Calculations on Al on Y's site next to Ge on Y's site in cubic Y2O3 (Ia-3) (charge -1, C1 symmetry) with r²SCAN yield an average distance between the defect Al atom and 3 neighboring O atoms of 1.824 Å and a total spin magnetic moment of 0 Bohr magnetons.
With a mean-field microkinetic model on optB88-vdW//rev-vdW-DF2 (worse than guessing on published processes), we obtain for Rh-on-Rh(211) thermal ALD (Rh(C5H4Et)(cod) → O2 → H2) (doses: 10 Pa for 2 s then 100 Pa for 10 s then 100 Pa for 10 s, with 5 s purges, cod: 1,5-cyclooctadiene) (remark: this model missed its lab check; every site acts as a step edge in the model; the precursor already loosens a ligand as it lands; the model has no sink for the precursor's carbon, so any that stays limits growth; saturation is unsure, as dense layers rebuild the surface; self-limited growth) a net number of Rh atoms deposited per unit area per cycle at 200 °C of 1.1 atoms/nm², a net number of Rh atoms deposited per unit area per cycle at 300 °C of 1.4 atoms/nm² and a net number of Rh atoms deposited per unit area per cycle at 400 °C of 1.4 atoms/nm².
With HSE06 ΔSCF on r2SCAN geometries, we obtain for a complex of substitutional Ba on the Hf site and substitutional Ti on the Hf site (BaHf–TiHf) in monoclinic hafnium(IV) oxide (charge -2, atom: Ti with 6 O at 1.76 to 2.16 Å, part of the defect) (remark: such values missed their lab check, which had only other elements) a Ti 2p BE shift referenced to the titanium-on-hafnium defect with charge 0 of -0.84 eV.
Calculations on an O atom (bonded to 1 In, 1 Ga and 1 Zn at 1.82 to 2.16 Å) in amorphous In-Ga-Zn oxide (In:Ga:Zn = 3:2:1) (defect-free, quenched sample 4) with r²SCAN (remark: such values missed their lab check; a learned potential made the glass) yield a ¹⁷O quadrupole coupling C_Q (eQV_zz/h) of 4.70 MHz and an asymmetry parameter of the nuclear quadrupole interaction of 0.66.
Calculations on diffusion of Ti within the plane of the Σ3 (112)/[1-10] symmetric tilt GB of FCC Al with r²SCAN (remark: this method missed its lab check) yield an E_seg relative to the most stable bulk Al site (negative = bound) of -0.19 eV.
With RPBE//rev-vdW-DF2, we obtain for the CH3CH2OH* → CH2CH2OH* + H* step on the (0001) facet of Ru precovered with 1.3 hfac per nm² (1.59 nm² cell, hfac: hexafluoroacetylacetonate) (remark: the clean surface's cell may differ in width) a change in apparent activation energy relative to the clean surface, both measured from the gas phase of -0.21 eV.
With PBEsol on HSE06 geometries, we obtain for La on Zr's site next to interstitial H in ZrSiO4 (I41/amd) (charge -1, spin 1/2, about C1 symmetry, nucleus: O with 1 H at 0.99 Å, 1 Si at 1.68 Å, 1 Zr at 2.36 Å and 1 La at 2.57 Å, 2.36 Å from the atom with the most spin) (remark: this charge is never the stable one; the sign means little, as η is near 1) a ¹⁷O quadrupolar coupling constant C_Q of -5.74 MHz.
With G0W0@ωB97X-D3(BJ)//ωB97X-D3(BJ), we obtain for gaseous NbPhCl4 (name: tetrachloro(phenyl)niobium) (remark: not checked against measurements) an ionization energy of occupied level 19, counted from the highest, degenerate levels grouped of 23.8 eV, an ionization energy of occupied level 20, counted from the highest, degenerate levels grouped of 24.5 eV, an ionization energy of occupied level 21, counted from the highest, degenerate levels grouped of 25.1 eV and an ionization energy of occupied level 22, counted from the highest, degenerate levels grouped of 26.7 eV.
Calculations on a surface Ga atom (bonded to 3 As, and to N of the adsorbate; 0.3 Å below the adsorbate-free surface's top heavy atom; one of 2 alike) beside intact adsorbed Hf(NMe2)4 on bare GaAs(110) (coverage 0.74 per nm²) with r2SCAN ΔSCF on r2SCAN+rVV10 geometries (remark: its lab check passed, but had no case like this) yield a binding energy offset of the gallium 2p3/2 photoemission peak from the substrate's own peak of 0.01 eV, an initial-state contribution to the Ga 2p3/2 core-level shift relative to the substrate peak of -0.24 eV and a Ga 2p3/2 core-level shift from the substrate line (final-state part only) of 0.25 eV.
With r2SCAN with half a core hole, we obtain for an O atom (of a hydroxyl; neighbours Zn at 1.96 Å (which has 4 O), Zn at 2.01 Å (4 O), In at 2.28 Å (6 O); H at 0.981 Å; 0.98 Å from the defect) at interstitial H (charge +1; as a hydroxyl; nearest metals Zn at 2.5 Å, Zn at 2.5 Å, Ga at 2.5 Å, In at 2.7 Å and In at 3.2 Å) in amorphous In-Ga-Zn-O (In:Ga:Zn = 2:1:2) (1 eV broadening, energy scale calibrated to ZnO's measured peak) (remark: such values missed their lab check; a learned potential made the glass) a X-ray absorption onset E_onset at the O K edge (0.25 Mb criterion) of 534.17 eV, a center of mass of the O K-edge XAS spectrum between 528 and 548 eV of 540.16 eV and an O K-edge NEXAFS peak energy (sole peak) of 540.0 eV.
With r²SCAN, we obtain for a complex of substitutional Ag on the Zn site and an interstitial H atom (Ag_Zn–H_i) in B4 zinc monoxide (in its lowest form at each charge) (remark: not checked against measurements) a relaxation volume ΔV_rel of the 0 charge state of 12.3 Å3, a rate of change of formation energy with (001) in-plane biaxial tensile strain at charge 0 of -108 meV/%, a lowest slope of formation energy vs. tensile strain among defect orientations, uniaxial stress along [100], charge 0 of -29 meV/% and a strain derivative of the defect formation energy for uniaxial stress along [100] (tensile strain positive), charge state 0, maximum over defect orientations of -27 meV/%.
With r²SCAN, we obtain for a Zn atom (bonded to 4 O; 3.40 Å from the defect) at an O vacancy holding one H (charge -1; as H on metal; the missing O was bonded to 3 In; nearest metals In at 2.1 Å, In at 2.6 Å, In at 2.6 Å, Ga at 2.6 Å and Ga at 3.1 Å) in amorphous In-Ga-Zn oxide (In:Ga:Zn = 2:1:3) (remark: such values missed their lab check; a learned potential made the glass; the structure isn't a minimum in HSE06; it may ionize in a larger cell; metals trap two of the electrons, and in HSE06 such forms are almost never as stable as charge +1) a ⁶⁷Zn quadrupolar coupling constant C_Q of -25.9 MHz and an asymmetry parameter of the nuclear quadrupole interaction of 0.89.
Calculations on polar o-Hf0.25Zr0.75O2 with 3.12% of the cations replaced by Ba and 1.56% of the O sites left vacant as compensation (stress-free, one quasi-random Zr24Hf7BaO63 cell, uniform polarization reversal with the polar and spacer layers swapping roles) with PBEsol (remark: not checked against measurements) yield an energy barrier to polarisation reversal, ΔE_b of 56.1 meV per formula unit, an energy of the switched state relative to the initial state, with the dopant sites unchanged of 25.5 meV per formula unit and a ½ΔP on switching, c-axis component of 49.2 μC/cm².
With HSE06 on r2SCAN geometries, we obtain for an In atom (with a share of the trapped electrons; neighbours O at 2.05, 2.18, 2.19, 2.24 and 2.26 Å; nearest metal Ga at 2.80 Å; 2.08 Å from the defect) at an O vacancy (charge 0; the missing O was bonded to 3 In and 1 Ga; nearest metals Ga at 1.6 Å, In at 2.1 Å, In at 2.6 Å, In at 2.6 Å and Ga at 3.6 Å) in a-InGaO (In:Ga = 1:1) (remark: such values missed their lab check, which had only other elements; a learned potential made the glass) a ¹¹⁵In quadrupolar coupling constant C_Q of 118 MHz and an asymmetry parameter of the nuclear quadrupole interaction of 0.47.
With LAK on r2SCAN geometries, we obtain for an H atom (of a hydroxyl; nearest O at 0.988 and 1.72 Å; its O has Ga at 1.92 Å (which has 5 O), Ga at 1.94 Å (4 O)) at an O vacancy holding two H (charge +2; as one H on metal and a hydroxyl; the missing O was bonded to 3 Ga; nearest metals Ga at 1.9 Å, Ga at 2.0 Å, Ga at 2.1 Å, Zn at 3.0 Å and Ga at 3.1 Å) in a-GaZnO (Ga:Zn = 5:1) (remark: such values missed their lab check, which had only other elements; a learned potential made the glass) a ²H quadrupole coupling C_Q (eQV_zz/h) of 0.219 MHz and an asymmetry parameter of the nuclear quadrupole interaction of 0.11.
Calculations on the aqueous oxidation of the Si-Ge bond of SiH(OH)2-GeH3 (a cluster model of SiGe) by H2O2 with F⁻ (3 further explicit waters, etchant at 1 mol/L, its parts already together, multistep oxidation) with ωB97M-V/SMD//B3LYP-D4 (remark: this method missed its lab check; in ωB97M-V/SMD it lies below a neighboring minimum, so is no barrier from that side) yield a Gibbs free energy change ΔG on going from the separated reactants to the second TS (Si–Ge scission) at 25 °C of 15.7 kJ/mol.
Calculations on a C atom (bonded to 2 H, N and C; one of 6 alike) of intact adsorbed Ta(NtBu)(NEt2)3 on clean β-Si3N4(0001) slab (coverage 0.67 per nm²) with r2SCAN ΔSCF on r2SCAN+rVV10 geometries (remark: not checked against measurements; the surface is metastable, as it has a lower form) yield a core-level C 1s binding-energy shift (relative to C bonded to 2 H, N and C in gaseous Ta(NtBu)(NEt2)3, a mean over 6 such atoms) of 0.85 eV, an initial-state part of the C 1s shift (relative to C bonded to 2 H, N and C in gaseous Ta(NtBu)(NEt2)3, a mean over 6 such atoms) of 1.69 eV and a final-state (screening) part of the C 1s shift (relative to C bonded to 2 H, N and C in gaseous Ta(NtBu)(NEt2)3, a mean over 6 such atoms) of -0.84 eV.
Calculations on substitutional Rh on the Ba site (RhBa) in tetragonal barium metatitanate (P4mm) with DD-RSH-CAM (remark: the perfect host is probably unstable at 0 K) yield a no-phonon line energy for hole trapping by the defect in charge state 0 of 2.19 eV, a d_FC (hole capture, initial charge state 0) of 1.88 eV, an avg. phonon energy (h⁺ capture at q = 0) of 45 meV and a classical activation energy for non-radiative capture of a hole by the defect with charge 0 of 0.01 eV.
With r²SCAN, we obtain for an In atom (bonded to 6 O; 3.13 Å from the defect) at interstitial H (charge -1; as a hydroxyl; nearest metals Ga at 2.3 Å, In at 2.7 Å, In at 2.8 Å, In at 3.1 Å and Ga at 3.2 Å) in amorphous In-Ga-Zn-O (In:Ga:Zn = 2:3:1) (remark: not checked against measurements; a learned potential made the glass; it may ionize in a larger cell; metals trap two of the electrons, and in HSE06 such forms are almost never as stable as charge +1; without the cell's charged background, about 0.2 eV higher per unit of positive charge; with the core hole its sign may differ) an In 1s BE shift (initial state only) vs. mean In BE of the defect-free film of 0.26 eV and an initial-state In 1s core-level binding energy shift relative to the same atom in the defect-free structure of -0.21 eV.
With r²SCAN, we obtain for a Si dangling bond (backed by three Si, a centre of the Pb family) with added OH near the interface of SiO2 on Si0.75Ge0.25(110) with the in-plane lattice parameter of the Si0.75Ge0.25 fixed to that of Si (1.0 Å into the Si0.75Ge0.25 from interface 1) (remark: one site in one model; shallow levels aren't counted; a lower structure may be missing; its depth differs with its charge) a sole stable charge state within the Si0.75Ge0.25 band gap of 0.00 e.
With PBEsol on HSE06 geometries, we obtain for a complex of a substitutional Au dopant and a substitutional Ga dopant (AuSi–GaSi) in diamond cubic elemental silicon (charge 0, spin 1, about C3v symmetry) (remark: the ground state is unsure) a summed spin population Σρ(Au) of 0.28 electrons, a summed spin population Σρ(Ga) of 0.03 electrons and a summed spin population Σρ(Si) of 1.69 electrons.
Calculations on a complex of substitutional P on the N site and substitutional P on the N site (PN–PN) in hexagonal gallium mononitride (charge +2, Cs symmetry, atom: the defect's P, with 4 Ga and 1 P as neighbours) with r²SCAN yield an on-site IFC along the stiffest principal axis (rest of the lattice fixed) of 20.8 eV/Å², a self-force constant along the middle principal axis with the rest of the lattice frozen of 19.3 eV/Å² and an on-site force constant along the softest direction (all other atoms fixed) of 7.72 eV/Å².
Calculations on atomic N adsorbed on bare tetragonal W2N(001), of the β-Mo2N type (coverage 0.68 per nm²) with rev-vdW-DF2 (remark: the surface is metastable, as it has a lower form) yield a shortest N-W bond length between adsorbate and surface of 1.98 Å.
Calculations on vacancy-assisted Cd migration in molybdenum (Im-3m) (on Mo's site, paired with a vacancy of Mo) with r²SCAN (remark: this method missed its lab check on differences between solutes) yield a Q with thermal equilibrium vacancies of 4.04 eV and a diffusion activation energy at constant vacancy concentration of 0.93 eV.